1. NaBaLaBr6 in P3, +0.5% biaxial strain in the (0001) plane: DFT-PBEsol (remark: doubtful) mh* (harmonic average over directions) 0.826 m_0
2. C14H4S12 in P-1, external pressure of 4 GPa: r²SCAN+D3(BJ) (remark: doubtful: the cell isn't fully relaxed) calculated Eg^dir 0.804 eV
3. C2I4O2Pt2 in C2/c, at 4 GPa: DD-r²SCANH calculated VBM–CBM gap 2.38 eV
4. Ir2O8TiW in Cmm2, (100) plane strained biaxially by -1%: PET-OMat-S (machine-learned potential) V/N 11.1 Å³/atom
5. AgCuNbW in Pmm2: DFT-PBEsol V/N 15.3 Å³/atom
6. C13H11Br2N2Sb in Cm: DFT-r2SCAN (remark: doubtful) electron effective mass m* 3.57 m_0
7. MgPdY in Pnma: PET-OMat-S (machine-learned potential) formation energy -0.68 eV per atom
8. Hf8Zn in I4/mmm, external pressure of 2 GPa: DFT-PBEsol V/N 20.2 Å³/atom
9. C6H6BrN in P21/m, at 6 GPa: rVV10 (remark: without LO-TO splitting) top zone-centre optical mode 3167 cm^-1
10. AuCoIn2Pd2 in P-4m2: DFT-r2SCAN DOS near EF (about ±0.2 eV) 0.358 states/eV per atom, spin polarization ratio near the Fermi energy -16.97 %, largest local spin magnetic moment μ_spin 1.973 μ_B
11. FePd7 in Fm-3m, +0.75% biaxial strain in the (110) plane: MEAM (force field) strain energy Es 1.250 meV atom⁻¹, average in-plane stress (σxx + σyy)/2 (tensile > 0) 1.839 GPa
12. CoV in Pm-3m: DFT-HSE06 magnetic moment per atom 1.01 μB/atom
13. CsCuBr3 (cesium copper tribromide) in I4/mmm, uniaxial [001] strain of +2.4%: MACE-MPA-0 (machine-learned potential) strain energy Es 0.998 meV atom⁻¹, applied uniaxial stress (σ > 0 for tension) 0.376 GPa
14. Al3As6BGa2 in Cm, (010) plane strained biaxially by +1.2%: DFT-HSE06 calculated Eg^dir 1.262 eV
15. BiHInRb in P3m1: DFT (LDA) calculated VBM–CBM gap 0.17 eV
16. Hf4C3N in Cmmm: rMS-RPBEl V/N 12.2 Å³/atom